Within r²SCAN, orthorhombic La$_2$ZrS$_5$ [No. 62] is found to have a CBM effective mass of 0.86 m0.
Within r²SCAN+rVV10, monoclinic K$_3$Dy$_2$BiTe$_6$ [No. 12] is found to have a CBM effective mass of 0.98 m0.
LiAgNiF4 [Imma] was studied in r²SCAN+U, where its CBM effective mass equals 0.63 m0.
Within r²SCAN+rVV10, tetragonal Rb$_2$PtI$_2$Cl$_4$ [No. 139] is found to have a CBM effective mass of 0.34 m0.
monoclinic Rb$_2$Nd$_2$PaS$_6$ [No. 12] was studied in r²SCAN+rVV10, where its CBM effective mass equals 1.30 m0.
Within r²SCAN, monoclinic CuPdTeO$_6$ [No. 15] is found to have a CBM effective mass of 2.90 m0.
Within r²SCAN+rVV10, orthorhombic BaAgPuSe$_3$ [No. 63] is found to have a CBM effective mass of 6.10 m0.
orthorhombic Li$_4$SnSe$_4$ [No. 62] was studied in r²SCAN, where its CBM effective mass equals 0.86 m0.
Within r²SCAN+rVV10, trigonal CsYSnI$_6$ [No. 149] is found to have a CBM effective mass of 3.20 m0.
tetragonal ZrTi$_2$Pd$_4$Sb$_4$ [No. 121] was studied in r²SCAN, where its CBM effective mass equals 1.60 m0.
Sn(PO4)F [Pnma] was studied in r²SCAN, where its CBM effective mass equals 0.48 m0.
triclinic LaTaO$_3$(TeO$_3$) [No. 2] was studied in r²SCAN, where its CBM effective mass equals 6.70 m0.
Within r²SCAN+rVV10, C2H8AgAsF6N2 [Pnma] is found to have a CBM effective mass of 2.10 m0.
KCdP3O9 [P-6c2] was studied in r²SCAN, where its CBM effective mass equals 0.54 m0.
Within r²SCAN+rVV10, monoclinic C$_{10}$H$_6$N$_4$O$_4$ [No. 14] is found to have a CBM effective mass of 3.10 m0.
Within r²SCAN, NaPO3NH3 [P63] is found to have a CBM effective mass of 0.51 m0.
rhombohedral CoPt$_3$O$_8$ [No. 166] was studied in r²SCAN+rVV10, where its CBM effective mass equals 5.60 m0.
trigonal holmium oxysulfide (Ho$_2$O$_2$S) [No. 164] was studied in r²SCAN, where its CBM effective mass equals 0.67 m0.
Within r²SCAN+rVV10, tetragonal CsK$_2$TeF [No. 123] is found to have a CBM effective mass of 0.33 m0.
triclinic Eu$_3$BiO$_7$ [No. 2] was studied in r²SCAN, where its CBM effective mass equals 18.00 m0.
Bi2TeSe2 [Immm] was studied in r²SCAN+rVV10, where its CBM effective mass equals 0.11 m0.
K2MgZrMo4O16 [C2/m] was studied in r²SCAN, where its CBM effective mass equals 1.80 m0.
Within r²SCAN, monoclinic BaPbBe$_2$F$_8$ [No. 12] is found to have a CBM effective mass of 2.10 m0.
orthorhombic NaLi$_2$AsO$_4$ [No. 31] was studied in r²SCAN, where its CBM effective mass equals 0.54 m0.
monoclinic Cm$_4$TiO$_4$Se$_4$ [No. 12] was studied in r²SCAN, where its CBM effective mass equals 0.73 m0.
tetragonal LaCuO$_3$ [No. 127] was studied in r²SCAN, where its CBM effective mass equals 0.86 m0.
orthorhombic Cr$_2$UTcO$_8$ [No. 65] was studied in r²SCAN+U, where its CBM effective mass equals 5.40 m0.
trigonal Cs$_3$BaCa$_2$Cl$_9$ [No. 164] was studied in r²SCAN+rVV10, where its CBM effective mass equals 0.45 m0.
rhombohedral SrGa$_2$As$_2$O$_7$ [No. 155] was studied in r²SCAN, where its CBM effective mass equals 1.70 m0.
Within r²SCAN, trigonal AgPbScF$_6$ [No. 163] is found to have a CBM effective mass of 0.81 m0.
monoclinic C$_{10}$H$_{10}$CdCl$_2$N$_2$S$_2$ [No. 15] was studied in r²SCAN+rVV10, where its CBM effective mass equals 4.10 m0.
Within r²SCAN+rVV10, triclinic Re$_3$Se$_4$Cl [No. 2] is found to have a CBM effective mass of 1.80 m0.